Computed values

[PBEsol ΔSCF on r²SCAN+rVV10 geometries] hydroxylated monoclinic (-111) HfO2 with surface densities of 2.3 × 10¹⁴ cm⁻² terminal OH, 2.3 × 10¹⁴ cm⁻² bridging OH and 2.3 × 10¹⁴ cm⁻² H2O, C atom (in C4H12NSi; bonded to 3 H and C; one of 2 alike) of the adsorbed product of the step O-H* + SiH2(NEt2)2 → O-SiH2(NEt2)* + HNEt2, coverage 0.76 per nm² (remark: its lab check passed, but had no case like this; the product may have lower forms): C 1s core-level binding energy (CLBE, from the surface's pre-adsorption vacuum level, aligned to one measured peak) = 289.74 eV
[PBEsol ΔSCF on r²SCAN+rVV10 geometries] α-cristobalite SiO2(101) with 4.9 single silanols per nm², C atom (in C10H10Y; bonded to H, 2 C and Y; one of 10 alike) of the adsorbed product of the step O-H* + YCp3 → O-Y(C5H5)2* + CpH, coverage 0.61 per nm² (remark: its lab check passed, but had no case like this; the product may have lower forms): C 1s core-level binding energy (CLBE, from the surface's pre-adsorption vacuum level, aligned to one measured peak) = 289.41 eV
[PBEsol ΔSCF on r²SCAN+rVV10 geometries] a-Al2O3 (7.2 OH/nm²), C atom (bonded to 3 H and C; one of 6 alike) of intact adsorbed W(NtBu)2(NMe2)2, coverage 0.45 per nm² (remark: its lab check passed, but had no case like this; one small patch, and a learned potential made the glass; the surface is metastable, as it has a lower form; at best metastable, as a reacted form is lower): C 1s core-level binding energy (CLBE, from the surface's pre-adsorption vacuum level, aligned to one measured peak) = 289.92 eV